Formula; Space group; System; Theory; HSE06+SOC band gap of the bands used (negative for band overlap) [eV]
ScGeSbTe4; Pnma; temperature: 900, bands: hse06, doping: 19; r2SCAN's bands fitted to HSE06's (with spin-orbit coupling); 0.59
PdP2; Pa-3; temperature: 600, bands: hse06, doping: 21; r2SCAN's bands fitted to HSE06's (with spin-orbit coupling); 0.35
RbNbSe3; P212121; temperature: 600, bands: hse06, doping: 19; r2SCAN's bands fitted to HSE06's (with spin-orbit coupling); 0.93
NaLiTlSb; P4/nmm; temperature: 300, bands: hse06, doping: 19; r2SCAN's bands fitted to HSE06's (with spin-orbit coupling); 0.41
CaO2; Cmce; temperature: 600, bands: hse06, doping: 21; r2SCAN's bands fitted to HSE06's (with spin-orbit coupling); 4.94
Pb7Bi4Te11Se2; P-1; temperature: 600, bands: hse06, doping: 19; r2SCAN's bands fitted to HSE06's (with spin-orbit coupling); 0.48
NaCu3O2; Ibam; temperature: 600, bands: hse06, doping: 21; r2SCAN's bands fitted to HSE06's (with spin-orbit coupling); 2.26
KCuO; Cmcm; temperature: 600, bands: hse06, doping: 21; r2SCAN's bands fitted to HSE06's (with spin-orbit coupling); 2.38
BaAg2GeTe4; I222; -; r2SCAN's bands fitted to HSE06's (with spin-orbit coupling); 0.10
AgP2; P2_1/c; temperature: 600, bands: hse06, doping: 21; r2SCAN's bands fitted to HSE06's (with spin-orbit coupling); 1.20
ZrMoTeSeS2; P-3m1; temperature: 300, bands: hse06, doping: 20; r2SCAN's bands fitted to HSE06's (with spin-orbit coupling); 0.14
LaScPd2Bi2; R3m; temperature: 300, bands: hse06, doping: 20; r2SCAN's bands fitted to HSE06's (with spin-orbit coupling); 0.15
WSi2; C222; -; r2SCAN's bands fitted to HSE06's (with spin-orbit coupling); -0.05
Ac2BiO2; Cmce; temperature: 300, bands: hse06, doping: 20; r2SCAN's bands fitted to HSE06's (with spin-orbit coupling); 0.22
PbBiSbTe; R3m; temperature: 300, bands: hse06, doping: 19; r2SCAN's bands fitted to HSE06's (with spin-orbit coupling); -0.01
Ba3Ge4As6; C2/m; temperature: 300, bands: hse06, doping: 19; r2SCAN's bands fitted to HSE06's (with spin-orbit coupling); 1.34
marcasite-type RuTe2; Pnnm; temperature: 600, bands: hse06, doping: 21; r2SCAN's bands fitted to HSE06's (with spin-orbit coupling); 0.97
Li3Ta3W2Fe5Ge5; C2; -; r2SCAN's bands fitted to HSE06's (with spin-orbit coupling); 1.13
Pd3SnO8; P2_1/c; temperature: 900, bands: hse06, doping: 19; r2SCAN's bands fitted to HSE06's (with spin-orbit coupling); 1.73
AgInTe2; R3m; temperature: 300, bands: hse06, doping: 20; r2SCAN's bands fitted to HSE06's (with spin-orbit coupling); -0.01
Li2LaScCd2Sb4; P-3m1; temperature: 300, bands: hse06, doping: 20; r2SCAN's bands fitted to HSE06's (with spin-orbit coupling); 0.13
SiC; R-3m; temperature: 900, bands: hse06, doping: 19; r2SCAN's bands fitted to HSE06's (with spin-orbit coupling); 1.78
KAg3Sn4Ge3Si3As12; R3; temperature: 300, bands: hse06, doping: 19; r2SCAN's bands fitted to HSE06's (with spin-orbit coupling); 0.50
TiNb2SbTe6; Fmm2; temperature: 600, bands: hse06, doping: 21; r2SCAN's bands fitted to HSE06's (with spin-orbit coupling); 0.83